First-principles data

β-Si$_3$N$_4$(10-10) with NH$_2$ and NH coverages of 4.5 and 4.5 nm⁻², band of the rock of NH2 bonded to Si (the higher in wavenumber of 2 such; one mode per cell) at the reacting site after the step N-H* + Hf(NMe2)4 → N-Hf(NMe2)3* + HNMe2, cell covering 1.3 square nanometres
functional: PBEsol
remark: such values missed their lab check in r2SCAN+rVV10; the product may have lower forms
ω$_{harm}$: 915 cm^-1

diamond cubic Si in Fd-3m, Ga on Si's site next to interstitial Fe, in its lowest form at each charge
functional: HSE06
relaxation volume in charge state 0: 7.9 Å3
biaxial strain coefficient of the formation energy, (001) plane, tensile strain positive, charge state q = 0: -61 meV/%
minimum ∂E$_{form}$/∂ε over orientations, uniaxial tension along [110] with lateral relaxation, charge state 0: -34 meV/%
rate of change of the formation energy with uniaxial-stress tensile strain along [110], q = 0, highest value over orientations: -22 meV/%

second intermediate in the aqueous cleavage of the Si-Si bond of Si(SiH3)(SnH3)(OH)-SiH3 (a cluster model of SiGeSn) by HF2⁻, 3 further explicit waters, etchant at 1 mol/L, associative path; at this point: with the bond broken and a new group on the center
functional: B3LYP-D4/C-PCM
r(Si–Si_leaving): 4.129 angstrom
new Si–F bond length: 1.649 angstrom
angle between the newly bound group and the leaving group at the reaction center: 165 deg

rupture of the Si-O bond in the BSG cluster model Si(OH)$_3$-OB(OH)$_2$ by HF with HCl (aq), 1 M pre-complexed etchant, +3 explicit H2O, associative route
functional: ωB97M-V/SMD//B3LYP-D4
remark: this method missed its lab check
G(reactant complex) − G(separated reactants) at 25 °C: 18.1 kJ/mol
activation free energy ΔG‡ from the isolated reactants to TS1 at 25 °C (H transfer with formation of the Si-F bond): 51.4 kJ/mol
Gibbs free energy of the first intermediate (adduct) relative to the separated reactants at 25 °C: 24.4 kJ/mol
relative free energy of the second transition structure (H transfer) at 25 °C, with the sum of the isolated reactants set to zero: 32.4 kJ/mol
Gibbs free energy of the second intermediate (adduct) relative to the separated reactants at 25 °C: 21.7 kJ/mol
free energy of the third transition state (Si-O bond breaking) with respect to the isolated reactants at 25 °C: 22.4 kJ/mol

Al(CH$_3$)$_2$Cl* dissociation into Al(CH$_3$)Cl* and CH$_3$* on Rh(100)
functional: harmonic transition-state theory on r²SCAN+rVV10//rev-vdW-DF2
remark: the same calculation in rev-vdW-DF2 missed its lab check on barriers; it probably has a faster way to split; the saddle is mainly another motion than the bond's breaking
log10 of the forward rate coefficient in s⁻¹ at 200 °C: 12.2
log10 of the forward rate coefficient in s⁻¹ at 300 °C: 12.3
log10 of the forward rate coefficient in s⁻¹ at 400 °C: 12.3
log10(k$_{rev}$/s⁻¹) at 300 °C, per site at unit coverages: 8.8
log10 of the reactive sticking coefficient at 300 °C: 0.0

a-Al$_2$O$_3$/a-InGaZnO$_4$ stack, In atom (bonded to 4 O at 2.03 to 2.11 Å and 1 F at 2.28 Å; bonded to the added F; 1.3 Å into the amorphous InGaZnO4 from the interface) at an O vacancy with added H and F (charge +2; 0.1 Å into the amorphous Al2O3 from the interface) in a stack
functional: HSE06 ΔSCF
remark: atoms' shifts narrowly missed their lab check; one small model of the interface; includes a wider rearrangement of the stack
In 3d chemical shift from the average binding energy in the bulk-like region of the amorphous InGaZnO$_4$ in the absence of the defect: 0.95 eV

amorphous oxide of In and Ga in the atomic ratio 1:2, In atom (with a share of the trapped electrons; neighbours O at 2.19, 2.20 and 2.46 Å; nearest metal In at 3.01 Å; 2.85 Å from the defect) at interstitial H (charge -1; as a hydroxyl; nearest metals Ga at 2.5 Å, Ga at 2.6 Å, In at 2.9 Å, In at 3.1 Å and Ga at 3.3 Å)
functional: r2SCAN
remark: such values missed their lab check, which had only other elements; a learned potential made the glass; it may ionize in a larger cell; metals trap two of the electrons, and in HSE06 such forms are almost never as stable as charge +1
QCC C_Q for In-115: 300 MHz
EFG asymmetry parameter η: 0.25

SiOₓ glass (x = 1.75, simulated as Si$_{40}$O$_{70}$), one N2 molecule, min.-energy site, 1 cell, d(center–nearest atom) = 3.39 Å in pristine glass, min. contact d(N···O) = 3.22 Å
functional: rev-vdW-DF2 on r²SCAN+rVV10 geometries
remark: not checked against measurements; the glass is a bond-switching model
E$_{sol}$ (vs. free gas, < 0 if bound): -0.33 eV

H$_3$PO$_4$ cleavage of the Ti-N bond in Ti(NH$_2$)$_3$-NHTi(NH$_2$)$_3$, a cluster model of N-rich Ti nitride, in aqueous solution, plus 3 explicit H2O, etchant conc. 1 M, route beginning with attachment of the incoming group to the metal
functional: LC-ωPBE-D3(BJ)/SMD//B3LYP-D4
remark: this method missed its lab check; the metal has fewer neighbors than in many solids, so may react far more easily than its film; the metal may hold too few waters; ωB97M-V's barriers on metals are below measured ones; forms with a further bridge, which can be much lower, were left out
log10 of the per-bond transition state theory rate in s⁻¹ at 25 °C in 1 M etchant: 2.6

amorphous oxide of In and Zn in the atomic ratio 1:1, O atom (bonded to 1 In and 3 Zn; 3.21 Å from the defect) at an O vacancy holding one H (charge +1; as H on metal; the missing O was bonded to 2 In and 2 Zn; nearest metals Zn at 1.9 Å, In at 2.1 Å, In at 2.2 Å, Zn at 2.3 Å and Zn at 3.0 Å)
functional: HSE06 on r²SCAN geometries
remark: such values missed their lab check; a learned potential made the glass
¹⁷O quadrupolar coupling constant C_Q: 2.95 MHz

an intermediate of the gas-phase ligand exchange TaHCl4 + BH3 → TaH2Cl3 + BH2Cl, singlet, with both the old and the new bonds
functional: PBE0-D3(BJ)//ωB97X-D3(BJ)
remark: not checked against measurements
enthalpy change from the free reactants at 298 K: -96.4 kJ/mol

H loss from adsorbed SiHCl$_3$ to give SiCl$_3$* and H* on the Ni/Si termination of NiSi(111) after preadsorption of 6.9 Cl atoms nm⁻², 1.16 nm² of surface per periodic cell
functional: r²SCAN+rVV10//rev-vdW-DF2
remark: the same calculation in rev-vdW-DF2 missed its lab check on clean surfaces' barriers; the barrier may be too high, as the path starts above the reactants' lowest state; the layer rearranges into a higher form than its reference, and a lower one may exist
activation barrier relative to the adsorbed reactant: 1.11 eV
saddle-point energy with respect to the gaseous reactant: 0.71 eV

Zr atom dissolved interstitially in amorphous InGaZnO$_4$, Fermi level in the centre of the gap
functional: r2SCAN
remark: not checked against measurements; a learned potential made the glass; the cell was lower at charge +3, which isn't counted
thermodynamically stable charge state: 4 e

amorphous Na$_2$Si$_2$O$_5$ network, reaction Na-O + NH3 → Na-NH2 + H-O of one molecule with one Na-O bond, for cleavage of one typical Na–O bond of length 2.28 Å, Na center bound to 5 O, departing O bound to 1 Si and 3 Na, angles at O of 86°, 99° and 134° to the bond
functional: PBE0-D3(BJ) on r²SCAN+rVV10 geometries
remark: barely checked against measurements; a learned potential made the glass; other bonds change too; probably about 0.2 eV too low, to judge by coupled cluster on molecules; the search is unsure in glasses with a metal; includes a lasting rearrangement of the glass
saddle-point energy (isolated molecule + pristine glass taken as zero): 1.68 eV

gaseous As(NH2)(OtBu)2, name: aminobis(tert-butoxy)arsine
functional: binary-encounter-Bethe (BEB) theory on G0W0 levels//ωB97X-D3(BJ)
remark: not checked against measurements
electron energy at which the ionization cross section peaks: 75 eV

low quartz (SiO$_2$), Mg–P complex (MgSi–PSi), spin-polarized, total moment 1 μB at charge state 0 and 0 μB at charge state -1
functional: r2SCAN
remark: such energies were too low in their lab check
vertical emission energy for radiative electron capture at charge state 0: 4.18 eV
vertical photoionization energy for electron emission from charge state -1: 5.70 eV
vertical emission energy for recombination of a valence band hole with the defect in charge state -1: 0.91 eV
Franck-Condon photoionization energy for hole release from charge 0: 2.43 eV

N on Si's site near the interface of SiO2 on Si(001) (model 2), distance from interface 1 into the Si: 8.3 Å
functional: r2SCAN
remark: one site in one model; shallow levels aren't counted
most stable defect charge state with the Fermi energy at the top of the silicon valence band: 1 e
charge state of lowest formation energy at the Si conduction band minimum: -1 e

Ru(PF3)5 adsorbed on Ru(0001) precovered with 5.7 CO per nm², 1.59 nm² cell
functional: rev-vdW-DF2
longest ruthenium-phosphorus bond length in the adsorbate: 2.27 angstrom
longest fluorine-phosphorus bond length in the adsorbate: 1.61 angstrom

amorphous oxide of In and Ga in the atomic ratio 2:1, O atom (neighbours Ga at 1.99 Å (which has 4 O), In at 2.16 Å (5 O), In at 2.20 Å (5 O), In at 2.28 Å (4 O); 3.99 Å from the defect) at an O vacancy (charge 0; the missing O was bonded to 3 In; nearest metals In at 1.7 Å, In at 2.0 Å, In at 2.2 Å, In at 3.2 Å and In at 3.3 Å), 1 eV smearing, energy calibration from the experimental ZnO peak position
functional: r²SCAN with a full core hole
remark: such values missed their lab check; a learned potential made the glass
O K-edge XANES onset energy at σ = 0.25 Mb: 531.68 eV
spectral centroid E$_c$ of the oxygen K-edge absorption in the range 528 to 548 eV: 538.15 eV
energy of the 1st of 3 peaks in the oxygen K-edge X-ray absorption spectrum: 533.9 eV
E$_{peak}$ (O K-edge XAS, 2nd of 3 peaks): 535.9 eV
oxygen K-edge NEXAFS peak position (3rd peak out of 3): 540.2 eV

hydroxylated m-HfO$_2$(-111) with 2.3 terminal and 2.3 bridging OH groups per nm², band of the scissor of CH2 bonded to two C (mixed with the antisymmetric deformation of CH3 bonded to C; one mode per cell) at the reacting site after the step O-H* + Si(nPr)Cl3 → O-Si(nPr)Cl2* + HCl, cell covering 1.3 square nanometres
functional: PBEsol
remark: not checked against measurements; the product may have lower forms
integrated IR absorption intensity per cell, polarised along the surface normal: 0.5 km/mol

gaseous Ru(CO)2(PMe3), name: dicarbonyl(trimethylphosphine)ruthenium
functional: G0W0@ωB97X-D3(BJ)//ωB97X-D3(BJ)
remark: not checked against measurements
vertical ionization energy from occupied level 13 (counted from the HOMO, degenerate levels as one): 14.8 eV
vertical ionization energy from occupied level 14 (counted from the HOMO, degenerate levels as one): 15.0 eV
vertical ionization energy from occupied level 15 (counted from the HOMO, degenerate levels as one): 15.4 eV
vertical ionization energy from occupied level 16 (counted from the HOMO, degenerate levels as one): 15.5 eV
vertical ionization energy from occupied level 17 (counted from the HOMO, degenerate levels as one): 15.8 eV
vertical ionization energy from occupied level 18 (counted from the HOMO, degenerate levels as one): 17.5 eV

Al(N(CH$_3$)$_2$)3/RuAl(110) (Al/Ru-terminated)
functional: rev-vdW-DF2
remark: this method missed its lab check on binding energies
harmonic free energy of adsorption at 10 Pa and 200 °C: -1.40 eV
harmonic free energy of adsorption at 10 Pa and 300 °C: -1.07 eV
harmonic free energy of adsorption at 10 Pa and 400 °C: -0.74 eV

diamond(100)-(2×1), with one H on each dimer atom, after adsorbing 15.8 O per nm², removal of one surface atom as C(g), simulation cell with a 1.01 nm² cross-section parallel to the surface
functional: r²SCAN+rVV10
remark: not checked against measurements; an upper bound
E$_{removal}$ (easiest site found, any ligands from the surface): 9.64 eV

monoclinic Ga$_2$O$_3$, In–Si complex (InGa–SiGa), charge +1, on the Ga site with 6 O at 1.94 to 2.07 Å and the Ga site with 4 O at 1.84 to 1.87 Å, atom: In with 6 O at 2.08 to 2.19 Å, part of the defect
functional: PBEsol ΔSCF on r²SCAN geometries
remark: such values missed their lab check, which had only other elements
ΔE$_B$(In 3d) relative to In_Ga (q = 0): 0.48 eV

4H-SiC in P6$_3$mc, C–F complex ($\mathrm{C_{Si}}$–$\mathrm{F_{i}}$), Si(h) site, total magnetization 0 μ_B (q = +1) and 1 μ_B (q = 0)
functional: HISS
remark: one charge is never the lowest (negative U); from an extrapolated curve; such barriers missed their lab check, and real ones can be far lower
E$_b$,n (classical, CC diagram, q = +1 before capture): 0.11 eV

N_O with an additional F near the a-SiO$_2$/a-InGaZnO$_4$ interface, model 2, 3.5 angstroms inside the InGaZnO$_4$ (amorphous) from interface 1
functional: HSE06
remark: one site in one model
total spin moment in charge state +5: 1 μ_B
Hirshfeld spin on the main spin-bearing atom, N, q = +5: 0.42 μ_B

GaSb, O on the Sb site (OSb), spin-polarized, total moment 0 μB at charge state +1 and 1 μB at charge state 0
functional: HISS
remark: one charge is never the lowest (negative U); such values missed their lab check
emission linewidth at 0 K for electron capture by the +1 charge state: 0.05 eV
spectral width of the emission at T = 0 K (h⁺ capture, initial q = 0): 0.16 eV

zinc-blende ZnS in F-43m, Rh on Zn's site
functional: DD-RSH-CAM
zero-phonon line for hole capture in charge state -1: 2.86 eV
d$_{FC}$ (hole capture, initial charge state -1): 0.46 eV
average phonon energy ⟨ħω⟩ for hole trapping at a defect of charge -1: 24 meV
lower limit on the Huang–Rhys factor for hole capture by a center of charge -1: 19.4
classical hole capture barrier from the configuration coordinate diagram (initial charge -1): 3.11 eV
PL peak position for radiative hole capture by the -1 charge state: 2.39 eV

HfZrO$_4$ in Pc, Al–C complex (AlZr–CO), polar orthorhombic phase, Hf and Zr in alternate (001) planes, charge 0, spin 1/2, on the O site with 1 Hf and 2 Zr at a mean 2.11 Å, about C1 symmetry, nucleus: O with 1 Zr at 2.03 Å and 2 Hf at 2.04 to 2.12 Å, 3.07 Å from the atom with the most spin
functional: HSE06
smallest-magnitude principal value of the ¹⁷O hyperfine tensor: -8.16 MHz
oxygen-17 hyperfine interaction tensor eigenvalue with the middle absolute value: -8.19 MHz
principal component of A(¹⁷O) with the largest absolute value: -13.7 MHz
core spin-polarisation contribution to A$_{iso}$(¹⁷O): 1.16 MHz

HfO$_2$:La,H (P21/c monoclinic) with 3.12% cation-site La and 1.56% anion-site H, cell and ions relaxed to zero stress, single Hf$_{31}$LaO$_{63}$H SQS cell
functional: r²SCAN+rVV10
remark: not checked against measurements
bulk modulus (Voigt–Reuss–Hill average): 184 GPa
isotropic aggregate shear modulus, (G$_V$ + G$_R$)/2: 99 GPa

(111) face of germanium with one hydrogen atom chemisorbed on each outermost atom, band of the Ge-H stretch of GeH bonded to three Ge (4 modes per cell) at the reacting site after the step Ge-H* + Hf(NMe2)4 → Ge-Hf(NMe2)3* + HNMe2, cell covering 1.2 square nanometres
functional: r²SCAN+rVV10
remark: the product may have lower forms
ω$_{harm}$ (intensity-weighted mean): 2026 cm^-1
anharmonic wavenumber estimated from a Morse potential: 1943 cm^-1
harmonic frequency with H replaced by D: 1442 cm^-1

InAs in F-43m, isotropic in-plane tensile strain, (111) orientation, out-of-plane lattice spacing optimized
functional: r2SCAN
length of the most stretched In–As bond at 10% biaxial strain: 2.832 angstrom
length of the most stretched In–As bond at 12% biaxial strain: 2.874 angstrom
length of the most stretched In–As bond at 14% biaxial strain: 2.917 angstrom
length of the most stretched In–As bond at 16% biaxial strain: 2.960 angstrom
length of the most stretched In–As bond at 18% biaxial strain: 3.005 angstrom
length of the most stretched In–As bond at 20% biaxial strain: 3.051 angstrom